| Formula | Space group | Case | Method | Remark | Result |
|---|---|---|---|---|---|
| In10GaSn | C2 | +2.4% biaxial strain in the (001) plane | DFT (PBE) | - | longest distance from Ga to its first shell of neighbours 3.568 Å; strain normal to the (001) plane -4.139 % |
| InGa2Al3N6 | Cm | +2.4% biaxial strain in the (010) plane | DFT (PBE) | - | longest distance from Ga to its first shell of neighbours 2.087 Å; strain normal to the (010) plane -1.296 % |
| Ga5In2As2Sb5 | No. 8 | -0.5% biaxial strain in the (100) plane | DFT (PBEsol) | - | longest distance from Ga to its first shell of neighbours 2.658 Å; strain normal to the (100) plane 0.336 % |
| intermetallic Mg10TlGa | No. 5 | -3% biaxial strain in the (001) plane | DFT (PBE) | - | longest distance from Ga to its first shell of neighbours 3.239 Å; strain normal to the (001) plane 3.915 % |
| ScGaO3 | C2/m | +1.2% biaxial strain in the (010) plane | DFT (PBE) | - | longest distance from Ga to its first shell of neighbours 1.899 Å; strain normal to the (010) plane -0.673 % |
| ScInGaN3 (scandium indium gallium nitride) | No. 8 | -1.6% biaxial strain in the (100) plane | DFT (PBEsol) | - | longest distance from Ga to its first shell of neighbours 2.010 Å; strain normal to the (100) plane 1.539 % |
| InGaN2 (indium gallium nitride) | No. 8 | -1% uniaxial strain along [001] | DFT (PBEsol) | - | longest distance from Ga to its first shell of neighbours 1.998 Å; mean transverse strain 0.322 % |
| GaAl7N8 | Pmm2 | +1% uniaxial strain along [001] | DFT (PBEsol) | - | longest distance from Ga to its first shell of neighbours 1.948 Å; mean transverse strain -0.350 % |
| InGa2P3 (indium gallium phosphide) | No. 44 | +2% biaxial strain in the (001) plane | DFT (PBEsol) | - | longest distance from Ga to its first shell of neighbours 2.394 Å; strain normal to the (001) plane -1.949 % |
| In3GaTe2Se2 | F222 | at 1.5 GPa | DFT (r2SCAN) | - | longest distance from Ga to its first shell of neighbours 3.478 Å; change in volume -5.286 % |
| Ga5AlN4P2 | Cm | +2% biaxial strain in the (001) plane | DFT (PBE) | - | longest distance from Ga to its first shell of neighbours 2.323 Å; strain normal to the (001) plane -1.416 % |
| In4AlGa3P6As2 | Pm | -2.4% biaxial strain in the (001) plane | DFT (PBE) | - | longest distance from Ga to its first shell of neighbours 2.428 Å; strain normal to the (001) plane 1.222 % |
| GaAlInSc2N5 | No. 8 | +3% biaxial strain in the (001) plane | DFT (PBE) | - | longest distance from Ga to its first shell of neighbours 2.193 Å; strain normal to the (001) plane -2.411 % |
| GaLiAsCl | No. 24 | +1% biaxial strain in the (010) plane | DFT (PBE) | doubtful | longest distance from Ga to its first shell of neighbours 2.681 Å |
| GaAl5As6 (gallium aluminum arsenide) | No. 8 | -1% uniaxial strain along [100] | DFT (PBE) | - | longest distance from Ga to its first shell of neighbours 2.496 Å; mean transverse strain 0.258 % |
| In3GaAs4 (indium gallium arsenide) | No. 25 | -1% biaxial strain in the (001) plane | DFT (PBEsol) | - | longest distance from Ga to its first shell of neighbours 2.499 Å; strain normal to the (001) plane 1.071 % |
| Al3GaO6 | Cm | -3% biaxial strain in the (010) plane | DFT (PBEsol) | - | longest distance from Ga to its first shell of neighbours 2.047 Å; strain normal to the (010) plane 1.810 % |
| TlGaSe2 (thallium gallium selenide) | No. 23 | +2% uniaxial strain along [010] | DFT (PBE) | - | longest distance from Ga to its first shell of neighbours 4.061 Å; mean transverse strain -0.591 % |
| intermetallic Ti2GaAl | No. 65 | +1.5% biaxial strain in the (100) plane | DFT (PBEsol) | - | longest distance from Ga to its first shell of neighbours 2.841 Å; strain normal to the (100) plane -1.050 % |
| In2GaAl3P6 (indium gallium aluminum phosphide) | No. 8 | +2% uniaxial strain along [010] | DFT (PBEsol) | - | longest distance from Ga to its first shell of neighbours 2.412 Å; mean transverse strain -0.538 % |
| Na9Ga4 | Cmcm | +2% biaxial strain in the (001) plane | DFT (r2SCAN) | - | longest distance from Ga to its first shell of neighbours 2.467 Å; strain normal to the (001) plane -0.261 % |
| intermetallic GaSn11 | No. 8 | -1.6% biaxial strain in the (001) plane | DFT (PBEsol) | - | longest distance from Ga to its first shell of neighbours 3.398 Å; strain normal to the (001) plane 1.603 % |
| Ga3AlO6 | Cm | at 12 GPa | DFT (PBEsol) | - | longest distance from Ga to its first shell of neighbours 2.015 Å; change in volume -6.059 % |
| Ga5Al3N8 (gallium aluminum nitride) | No. 8 | -1% uniaxial strain along [001] | DFT (PBEsol) | - | longest distance from Ga to its first shell of neighbours 1.961 Å; mean transverse strain 0.282 % |
| Ga3In2P2As3 | No. 44 | at 2 GPa | DFT (PBEsol) | - | longest distance from Ga to its first shell of neighbours 2.441 Å; change in volume -2.713 % |
| Ga-I | - | -2.4% uniaxial strain along [010] | DFT (PBEsol) | - | longest distance from Ga to its first shell of neighbours 2.778 Å; mean transverse strain 0.725 % |
| Ga2SbAs | No. 25 | - | DFT (PBE) | - | longest distance from Ga to its first shell of neighbours 2.692 Å |
| GaAl2N3 (gallium aluminum nitride) | No. 71 | - | DFT (PBE) | - | longest distance from Ga to its first shell of neighbours 2.111 Å |
| Ga3InAs3Sb | No. 38 | - | DFT (PBEsol) | - | longest distance from Ga to its first shell of neighbours 2.639 Å |
| Ga3AlAs4 (gallium aluminum arsenide) | No. 8 | +3% uniaxial strain along [001] | DFT (PBEsol) | - | longest distance from Ga to its first shell of neighbours 2.492 Å; mean transverse strain -0.830 % |
| InGa3O6 | Cm | -1% biaxial strain in the (010) plane | DFT (PBE) | - | longest distance from Ga to its first shell of neighbours 2.142 Å; strain normal to the (010) plane 0.632 % |
| Ga2Al2P3As | No. 6 | +1.6% uniaxial strain along [100] | DFT (PBEsol) | - | longest distance from Ga to its first shell of neighbours 2.468 Å; mean transverse strain -0.295 % |